DFT results

bond scission in a free P(SiH₃)₂ molecule to form P(SiH₃) and SiH₃
functional: B2GP-PLYP-D3(BJ)//ωB97X-D3(BJ)
remark: not checked against measurements
bond strength (BDE, 0 K): 2.88 eV

wurtzite AlN co-doped with Zn (6.25% of cation sites) and Mo (2.08% of cation sites), no applied stress, one quasirandom Al₄₄Zn₃MoN₄₈ supercell, single-domain homogeneous reversal by way of the h-BN-type structure
functional: r2SCAN+rVV10
remark: not checked against measurements
polarization switching barrier: 207.7 meV per formula unit
energy of the polarization-reversed state with respect to the starting state, for a fixed dopant arrangement: -5.6 meV per formula unit
ferroelectric polarization P_s along c, half of the total reversal 2P_s: 133.3 μC/cm2

a C vacancy near the interface of SiO2 on 4H-SiC(11-20), 6.8 Å into the 4H-SiC from interface 2, at a site bonded to 4 Si
functional: HSE06
remark: one site in one model; this method missed its lab check
fixed-geometry +1 → 0 level above the valence-band edge of 4H-SiC: 2.31 eV
Franck-Condon shift in the final state of the +1 → 0 charge transition: 0.69 eV
fixed-geometry 0 → +1 level above the valence-band edge of 4H-SiC: 0.89 eV
Franck-Condon shift in the final state of the 0 → +1 charge transition: 0.73 eV
mass-weighted displacement ΔQ between charge states +1 and 0: 2.4 amu^½ Å

TiSi₂ (Fddd), Ta diffusing interstitially, cell setting with a < b < c
functional: optB86b-vdW on r2SCAN geometries
remark: not checked against measurements; a lower, disordered structure isn't counted
migration energy along [101]: 1.44 eV
migration barrier in all three dimensions: 1.61 eV
solution energy at the highest saddle point, relative to bulk Ta: 4.25 eV
true interstitial energy above the ground-state configuration on a host lattice site: 0.38 eV
interstitial migration energy E_m along a path that never takes a substitutional site: 1.24 eV

layered hexagonal Al₀.₇₅Sc₀.₂₅N doped with 8.33 cat% Y, held flat, -2% biaxial strain relative to the wurtzite phase's (0001) plane, one Al₃₂Sc₁₂Y₄N₄₈ SQS cell
functional: r2SCAN+rVV10
remark: not checked against measurements
cell length a: 3.218 Å
c: 4.691 Å

ZrO₂ (Pca2₁) doped with Ce at 6.25% of the cation sublattice, ε = +2% (biaxial), (111) film, Zr₃₀Ce₂O₆₄ SQS supercell, uniform P reversal along the tetragonal-mediated path
functional: r2SCAN+rVV10
remark: this method missed its lab check; the tetragonal structure is distorted; real films switch at far lower fields
homogeneous-switching coercive field from the path's steepest slope, forward: 6.8 MV/cm
intrinsic E_c from the steepest slope of the path (backward): 6.6 MV/cm

hydroxylated monoclinic ZrO2(-111), with 4.5 bridging OH per nm², reaction O-Hf(C5H5)(NMe2)2* + H2O → O-Hf(C5H5)(NMe2)(OH)* + HNMe2 (co-reactant's ligand exchange; following O-H* + HfCp(NMe2)3 → O-Hf(C5H5)(NMe2)2* + HNMe2; the grafted Hf is bonded to two O of the surface), 1.33 nm² cell
functional: r2SCAN+rVV10
d(H–N) at the TS (bond formed): 1.53 Å
d(Hf–O) at the TS (bond formed): 2.40 Å
R(O-H) in the transition-state geometry, bond broken: 1.08 Å
R(Hf-N) in the transition-state geometry, bond broken: 2.25 Å
lower bound on the imaginary vibrational wavenumber of the transition state: 202 1/cm

two-atom system of uncharged B and F in free space, minimum-energy electronic state among those found
functional: scalar-relativistic r2SCAN
highest occupied one-electron energy level at an internuclear separation of 0.25 Å: -3.61 eV
highest occupied one-electron energy level at an internuclear separation of 0.3 Å: -3.55 eV
highest occupied one-electron energy level at an internuclear separation of 0.35 Å: -3.45 eV
highest occupied one-electron energy level at an internuclear separation of 0.4 Å: -2.58 eV
highest occupied one-electron energy level at an internuclear separation of 0.45 Å: -3.26 eV
highest occupied one-electron energy level at an internuclear separation of 0.5 Å: -5.46 eV

polar orthorhombic (Pca21) ZrO2 with Ce on 18.8% of the cation sites, stress-free, one quasi-random Zr26Ce6O64 cell, single domain, axis 1 the long one and 3 along the polarization as counted from fluorite
functional: PBEsol
remark: not checked against measurements
e33: -1.27 C/m²
e31: -0.62 C/m²
e32: -1.33 C/m²
e15: -0.07 C/m²
e24: 0.82 C/m²

L12 Cu₃Au (Pm3̄m), grain-boundary-free, perfectly rough surfaces (p = 0), orientationally averaged
functional: RPBE + a Boltzmann size-effect model
remark: not checked against measurements; its bulk resistivity comes from a calculation that missed its lab check
295 K resistivity of a square nanowire, 5 nm × 5 nm cross-section: 21.8 μΩ cm
295 K resistivity of a square nanowire, 10 nm × 10 nm cross-section: 12.6 μΩ cm
295 K resistivity of a square nanowire, 20 nm × 20 nm cross-section: 7.93 μΩ cm
295 K resistivity of a square nanowire, 50 nm × 50 nm cross-section: 5.08 μΩ cm

bare NiAl (110) substrate, Ti atom (bonded to 4 Cl, and to Ni of the surface) of intact adsorbed TiCl4, adsorbate coverage of 1.08 per nm²
functional: r2SCAN on r2SCAN+rVV10 geometries
Bader atomic charge q(Ti) in the electronic ground state: 1.70 e
QTAIM charge of Ti in the presence of the core hole, including the hole's charge: 1.33 e
gain in QTAIM electron population of the adsorbate due to the core hole (exaggerates the charge transfer): 1.27

substitutional Mn on the Ti site at the 180° domain wall lying in the (100) plane of tetragonal PbTiO₃, a and b fixed to the SrTiO₃ lattice, q = 0, defect site (0.5, 0.5, 0.5) in the paraelectric reference cell, 65 Å² of wall per defect
functional: HSE06 on r2SCAN+rVV10 geometries
remark: not checked against measurements
trapping energy of the defect at the domain wall, positive if attractive: 0.117 eV
absolute domain-to-domain energy difference of the defect: 0.001 eV

H-covered GaN(000-1), reaction Ga(CH3)3(g) + H* → Ga(CH3)2* + CH4(g) (exchange with a surface group; the molecule's C atom bonds to the surface group's H atom, and the rest of the molecule stays on the surface) at a surface N atom, H on three top atoms in four, 1.05 nm² cell
functional: HSE06-D3(BJ)//r2SCAN+rVV10
remark: not checked against measurements
pre-reaction adsorption energy, negative when bound: -1.94 eV
reaction energy ΔE, separated reactants → separated products: -1.09 eV
reaction energy from separated reactants to adsorbed products, before desorption: -1.29 eV
E_des of the gaseous product: 0.20 eV

HfCp2Me2 adsorbed on bare Co(0001), coverage 1.19 × 10¹⁴ cm⁻², molecular state
functional: r2SCAN+rVV10
Bader charge on the adsorbate (net, positive for electron loss): 0.05 e
ΔΦ: -2.28 eV
magnitude of the net Hirshfeld spin moment on the adsorbate: 0.08 μB

the (11-25) twin boundary in WC-type TaN
functional: r2SCAN
remark: not checked against measurements
grain boundary energy: 3.011 J m⁻²
excess volume per unit area: 0.39 Å

a-Al₂O₃ slab with 7.2 surface OH per nm², Mo(CO)6 adsorbed on a full inhibitor layer of hexanethiol (bound by HexSH + OH* → C6H13S* + H2O; 4.5 per nm²), less one molecule per cell,, surface cell area 1.11 nm², p = 10 Pa
functional: transition-state theory on HSE06-D3(BJ)//r2SCAN+rVV10
remark: not checked against measurements; one patch of a glass that a learned potential made; the slab has a lower form; with estimated vibrations
log10 of the equilibrium site occupancy (fraction of sites) by the intact molecule at 250 °C, neglecting reactions: -7.8

gaseous TaF4(OiPr), name: tetrafluoro(isopropoxo)tantalum
functional: ωB97X-D3(BJ)
vibrational zero-point energy: 2.935 eV

diamond (C), Nᵢ center, ground-state structure at each charge state q
functional: DD-r2SCAN
E(+/0) - E_VBM: 0.70 eV
rate of change with pressure of E_T − E_V for the (+1/0) level: 0 meV/GPa
pressure coefficient of the depth of the (+1/0) charge transition level below the conduction band edge: 5 meV/GPa

the aqueous cleavage of the Si-Si bond of SiH2-SiH2 in the ring SiH2(SiH2)4 (a cluster model of amorphous silicon) by HF2⁻, 3 further explicit waters, etchant at 1 mol/L, associative path
functional: LC-ωPBE-D3(BJ)/SMD//B3LYP-D4
remark: this method missed its lab check; rough, as its top isn't a saddle
activation free energy at 25 °C (largest rise from the reactants or any earlier minimum): 105.0 kJ/mol
log10 of the per-bond transition state theory rate in s⁻¹ at 25 °C in 1 M etchant: -5.6

amorphous SiO2, reaction Si-O + H2 → Si-H + H-O of one molecule with one Si-O bond, at one 1.62 Å bond picked as typical, with the attacked Si bonded to 4 O, and the leaving O to 2 Si at an angle of 139° to the bond
functional: r2SCAN+rVV10
remark: this method missed its lab check on reaction energies; a learned potential made the glass
G(products) − G(reactants) at 25 °C with each gas at 1 bar: 2.09 eV
G(products) − G(reactants) at 400 °C with each gas at 1 bar: 2.57 eV
G(products) − G(reactants) at 900 °C with each gas at 1 bar: 3.21 eV

the first transition state in the aqueous cleavage of the Mo-O bond of MoO2(OH)-OMoO2OH (a cluster model of MoO3) by HBr, 3 further explicit waters, etchant at 1 mol/L, its parts already together, a path on which the metal first binds the new group; at this point: Mo-Br forms
functional: ωB97M-V/SMD//B3LYP-D4
Mo–O(leaving group) Wiberg bond index: 0.73
intrinsic atomic orbital partial charge on the central molybdenum atom: 1.89 e
intrinsic atomic orbital (IAO) charge of the departing oxygen: -0.79 e
WBI of the forming Mo–Br bond: 0.15

gas-phase reaction GaCl(OiPr)2 → Ga(OiPr)2 + Cl
functional: a collision-limit estimate on ωB97M(2)//PBE0-D3(BJ)
remark: not checked against measurements
log10 of the upper limit to the high-pressure-limit rate constant (s⁻¹) at 200 °C: -30.4
log10 of the upper limit to the high-pressure-limit rate constant (s⁻¹) at 300 °C: -22.2
log10 of the upper limit to the high-pressure-limit rate constant (s⁻¹) at 400 °C: -16.4

the reaction Co(iPr-dad)2* → Co(CH3CH(CH3)NCHCNCH(CH3)CH3)(iPr-dad)* + H* on Co/Si-terminated CoSi(100), iPr-dad: 1,4-diisopropyl-1,4-diazabutadiene
functional: rev-vdW-DF2
remark: this method puts whole depositions too far uphill; an adsorbed state has a lower form, perhaps behind a barrier
ΔE_r (each adsorbed species calculated separately): -2.06 eV

interstitial H near the interface of amorphous Al2O3 on amorphous InGaZn4O7, 2.2 Å into the amorphous InGaZn4O7 from interface 1, bonded to 1 O at charge +1, bonded to 2 Ga at charge -1
functional: TASK
remark: one site in one model; the same calculation in HSE06 missed its lab check
disproportionation energy U_eff for 2 D^q → D^(q+1) + D^(q−1), q = 0: -4.10 eV